Simulation summary

r2SCAN meta-GGA predicts that Al₂PbGeO₆ [C2/c] has a mean Bader basin volume (Pb) of 22.2 Å³, a mean Bader basin volume (Al) of 3.6 Å³, a mean Bader basin volume (Ge) of 7.7 Å³ and a mean Bader basin volume (O) of 17.3 Å³.

r2SCAN meta-GGA gives BaAu₂S₄O₁₆ [C2/m] a hole mass (along b) of 3.0 m_e.

r2SCAN+rVV10 predicts that GdCCl [C2/m] has a nearest neighbours (C–C) of 1.33 Å, a nearest neighbours (Gd–C) of 2.34 Å and a nearest neighbours (Gd–Cl) of 2.76 Å.

r2SCAN meta-GGA predicts that ZnPuF6·3H2O [C2/c] has a hole mass (at 3° from a) of 17 m_e, a hole mass (at 3° from the normal to the ab plane) of 26 m_e and a hole mass (along b) of 31 m_e.

r2SCAN meta-GGA predicts that Zn₃Cs₂O₄ [Ibam] has a field gradient Vzz (Cs) of 5.81 ×10²¹ V/m², a field gradient's asymmetry (Cs) of 0.65, a quadrupole coupling size (Cs) of 0.482 MHz, a highest NQR line (Cs) of 0.099 MHz, a field gradient Vzz (O) of 3.38 ×10²¹ V/m² and a field gradient's asymmetry (O) of 0.30.

r2SCAN meta-GGA gives YGdO₃ [Pnma] an electron effective mass of 0.56 m_e.

r2SCAN meta-GGA gives La4AlSi3 [Pmm2] a plasma frequency of 2.55 eV, a rms Fermi velocity of 3.46 ×10⁵ m/s, a resistivity times mean free path of 27.9 ×10⁻¹⁶ Ω m², a lowest plasma frequency of 1.55 eV, a highest plasma frequency of 3.74 eV and a resistivity times mean free path along best axis of 13.9 ×10⁻¹⁶ Ω m².

r2SCAN+rVV10 gives Pb2Cu(OH)4Cl2 [P4mm] a gap slope with pressure of -36.0 meV/GPa, a theoretical gap slope with log volume of 1.42 eV, a theoretical least direct gap slope with log volume of 1.34 eV, a log moment slope with log volume of 0.02 and a hydrostatic bulk modulus of 39.4 GPa.

r2SCAN meta-GGA predicts that RuTlCs₂OF₅ [I4mm] has a nearest neighbours (Ru–O) of 1.78 Å, a nearest neighbours (Ru–F) of 2.01 Å, a nearest neighbours (Tl–O) of 2.64 Å and a nearest neighbours (Cs–F) of 3.28 Å.

r2SCAN meta-GGA gives BiPd₂La [P6₃/mmc] a mean Bader basin volume (La) of 21.6 Å³, a mean Bader basin volume (Pd) of 21.4 Å³ and a mean Bader basin volume (Bi) of 27.6 Å³.

r2SCAN+rVV10 predicts that Ba5PI5 [C2/m] has a theoretical band gap with spin-orbit coupling of 0.00 eV.

r2SCAN+rVV10 predicts that C12H12Cl4N2Pd [P-1] has a field gradient Vzz (N) of 1.95 ×10²¹ V/m², a field gradient's asymmetry (N) of 0.42, a quadrupole coupling size (N) of 0.964 MHz and a highest NQR line (N) of 0.825 MHz.

r2SCAN meta-GGA gives Ca₃SiH₂ [Cmcm] a nearest neighbours (Ca–H) of 2.21 Å and a nearest neighbours (Ca–Si) of 3.16 Å.

r2SCAN meta-GGA predicts that Ga₆PdCa₂ [P3̄m1] has a mean Bader charge (Ca) of 1.35 e, a mean Bader charge (Pd) of -0.97 e and a mean Bader charge (Ga) of -0.29 e.

r2SCAN+rVV10 predicts that Na₂CsBSe₃ [Pmmn] has a hole mass (along a) of 0.64 m_e, a hole mass (along c) of 0.88 m_e and a hole mass (along b) of 9.2 m_e.

r2SCAN+rVV10 predicts that AlBr₃ [P2₁/c] has a field gradient Vzz (Al) of -3.49 ×10²¹ V/m², a field gradient's asymmetry (Al) of 0.70, a quadrupole coupling size (Al) of 12.4 MHz and a highest NQR line (Al) of 3.44 MHz.

r2SCAN meta-GGA gives Sn₅Rh₃Dy₂ [Cmc2₁] a nearest neighbours (Rh–Sn) of 2.61 Å, a nearest neighbours (Dy–Rh) of 2.83 Å and a nearest neighbours (Dy–Sn) of 3.13 Å.

r2SCAN meta-GGA predicts that Mg₈La [I4/mmm] has an interband ε2 (0.5 eV) of 66, an interband ε2 (0.75 eV) of 103, an interband ε2 (1 eV) of 66, an interband ε2 (1.25 eV) of 47, an interband ε2 (1.5 eV) of 38 and an interband ε2 (2 eV) of 21.

r2SCAN+rVV10 predicts that AcNd₂Rb₃S₆ [C2/m] has a formation energy of -2.1 eV/atom.

r2SCAN meta-GGA predicts that BiPbAu₂ [Amm2] has a resistivity times mean free path along worst axis of 13.6 ×10⁻¹⁶ Ω m².

r2SCAN meta-GGA gives Lu [P63/mmc] a site moments (Lu) of 0.32 μB.

r2SCAN meta-GGA predicts that Au2AgAl [Imm2] has an absorption of a small sphere in water (400 to 700 nm) of 20 μm²/μm³ and an absorption of a small sphere in water (700 to 1350 nm) of 2.7 μm²/μm³.

r2SCAN meta-GGA gives ZnIrGe₂ [Cmcm] a theoretical band gap with spin-orbit coupling of 0.00 eV.

HSE06 hybrid DFT gives Cr₃MnNa₃O₈ [R3̄m] a theoretical least direct gap of 3.16 eV.